Task: estimate the r²SCAN result for a sheet of LiCrBr4 (P2/m) (3 layers).
Answer: conduction band minimum below the vacuum level 5.4 eV

Q: What does r²SCAN give for Hf substituting for W in TaWMoP3 (R3) (1 in 4)?
A: The substitution energy is -1.7 eV.

Task: estimate the vdW-DF-C09 result for monoclinic RhPt2Cu8(001) (No. 12) (film thickness 11.1 Å).
Answer: D(E) averaged from about 0.2 eV below to about 0.2 eV above E_F 0.492 states/eV per atom

Task: estimate the r²SCAN result for the (001) surface of Ti4MnSe8 (F-43m) (15.5 Å film).
Answer: D(E) averaged from about 0.2 eV below to about 0.2 eV above E_F 0.448 states/eV per atom, spin polarization near E_F 88.22 % and highest spin moment of any atom 4.369 μB